Simulation summary

Compound & Symmetry & Case & Method & Remark & Result & experiment \\
\hline
Fe2Pd4CuPt & Cmmm & - & PBEsol & - & density of electronic states g(E) within roughly 0.4 eV on either side of the Fermi level 0.784 states/eV per atom; spin polarisation in the vicinity of the Fermi level -36.60 %; VRH shear modulus G 76.48 GPa; VRH-averaged elastic modulus E 204.0 GPa; ω_max(Γ) of the simulation cell 248.7 cm⁻¹; max. atomic spin moment ms 3.239 μ_B & - \\
V6CN5 & Amm2 & - & optB88-vdW & - & density of electronic states g(E) within roughly 0.4 eV on either side of the Fermi level 0.214 states/eV per atom & - \\
CuSe (copper(II) selenide) & C2/m & - & optB88-vdW & - & density of electronic states g(E) within roughly 0.4 eV on either side of the Fermi level 0.420 states/eV per atom; ω_max(Γ) of the simulation cell 237.4 cm⁻¹ & - \\
AlB2-type yttrium diboride & - & - & HSE06 & - & density of electronic states g(E) within roughly 0.4 eV on either side of the Fermi level 0.242 states/eV per atom & - \\
AuZn & Pmma & on the lattice of AuAg & LDA & - & density of electronic states g(E) within roughly 0.4 eV on either side of the Fermi level 0.321 states/eV per atom & - \\
As2SO & P-1 & - & rVV10 & - & density of electronic states g(E) within roughly 0.4 eV on either side of the Fermi level 0.175 states/eV per atom; VRH shear modulus G 10.22 GPa; VRH-averaged elastic modulus E 26.77 GPa; ω_max(Γ) of the simulation cell 531.0 cm⁻¹; Hill-averaged Poisson ratio 0.309 & - \\
LaCo2As2 & Fmmm & - & PBEsol & - & density of electronic states g(E) within roughly 0.4 eV on either side of the Fermi level 0.695 states/eV per atom; spin polarisation in the vicinity of the Fermi level -7.81 %; max. atomic spin moment ms 0.788 μ_B & - \\
MnPt & P4/mmm & - & optB88-vdW & - & density of electronic states g(E) within roughly 0.4 eV on either side of the Fermi level 0.559 states/eV per atom; max. atomic spin moment ms 3.608 μ_B & ordered moment = 4.3 μB (for Mn, atomically ordered) \\
TaPd2Al & Cmmm & - & SCAN & - & density of electronic states g(E) within roughly 0.4 eV on either side of the Fermi level 0.571 states/eV per atom & - \\
Mn3FeCo2Ni2 & C222 & - & PBEsol & doubtful & density of electronic states g(E) within roughly 0.4 eV on either side of the Fermi level 1.112 states/eV per atom; spin polarisation in the vicinity of the Fermi level -27.91 %; VRH shear modulus G 124.8 GPa; VRH-averaged elastic modulus E 308.1 GPa; ω_max(Γ) of the simulation cell 290.3 cm⁻¹; max. atomic spin moment ms 2.459 μ_B & - \\
RuCo2Ni2 & C2/m & - & MS-PBEl & - & density of electronic states g(E) within roughly 0.4 eV on either side of the Fermi level 1.146 states/eV per atom; spin polarisation in the vicinity of the Fermi level -37.69 %; max. atomic spin moment ms 1.854 μ_B & - \\
Pd3PtSi2 & I-42d & - & PBEsol & - & density of electronic states g(E) within roughly 0.4 eV on either side of the Fermi level 0.376 states/eV per atom; VRH shear modulus G 56.07 GPa; VRH-averaged elastic modulus E 153.3 GPa; ω_max(Γ) of the simulation cell 406.0 cm⁻¹; Hill-averaged Poisson ratio 0.367; longitudinal wave speed cL in a polycrystal 5.064 km/s & - \\
LaPtGa3 & Fmm2 & - & LDA & - & density of electronic states g(E) within roughly 0.4 eV on either side of the Fermi level 0.454 states/eV per atom & - \\
Co2NiSi3P6 & C2 & +2.4% biaxial strain parallel to (010) & PBEsol & - & density of electronic states g(E) within roughly 0.4 eV on either side of the Fermi level 0.486 states/eV per atom; strain energy per atom 8.023 meV atom⁻¹; half-trace of the in-plane stress tensor (compression negative) 3.388 GPa & - \\
Hf2PdSb3 & P-4m2 & - & vdW-DF2 & - & density of electronic states g(E) within roughly 0.4 eV on either side of the Fermi level 0.577 states/eV per atom & - \\
In4AuAs5 & Imm2 & - & PBEsol & - & density of electronic states g(E) within roughly 0.4 eV on either side of the Fermi level 0.397 states/eV per atom; ω_max(Γ) of the simulation cell 213.3 cm⁻¹ & - \\
Fe2RuAl3 & P4/mmm & - & HSE06 & doubtful: it relaxed to a cell whose proportions differ from the given one's by over 8% & density of electronic states g(E) within roughly 0.4 eV on either side of the Fermi level 0.323 states/eV per atom; spin polarisation in the vicinity of the Fermi level -23.24 %; max. atomic spin moment ms 2.734 μ_B & - \\
LaCd2 & P6/mmm & - & HSE06 & - & density of electronic states g(E) within roughly 0.4 eV on either side of the Fermi level 0.672 states/eV per atom & - \\
Ti2C (dititanium carbide) & Pbcn & - & HSEsol & - & density of electronic states g(E) within roughly 0.4 eV on either side of the Fermi level 0.478 states/eV per atom & - \\
CrFe2Pd2 & Fmmm & - & LDA & doubtful & density of electronic states g(E) within roughly 0.4 eV on either side of the Fermi level 1.250 states/eV per atom; spin polarisation in the vicinity of the Fermi level -9.41 %; max. atomic spin moment ms 1.723 μ_B & - \\
1T-nickel ditelluride & - & - & HSE06 & - & density of electronic states g(E) within roughly 0.4 eV on either side of the Fermi level 0.382 states/eV per atom & - \\
Sn4Ge7Si & P3m1 & -3% biaxial strain in (0001), no Poisson relaxation & HSE06 & doubtful & density of electronic states g(E) within roughly 0.4 eV on either side of the Fermi level 0.123 states/eV per atom; strain energy per atom 22.54 meV atom⁻¹ & - \\
AgInS2 (silver indium sulfide) & Pmn21 & - & LDA & - & density of electronic states g(E) within roughly 0.4 eV on either side of the Fermi level 0.085 states/eV per atom & - \\
ZrS (zirconium monosulfide) & Cmcm & - & HSE06 & - & density of electronic states g(E) within roughly 0.4 eV on either side of the Fermi level 0.289 states/eV per atom; ω_max(Γ) of the simulation cell 350.5 cm⁻¹ & - \\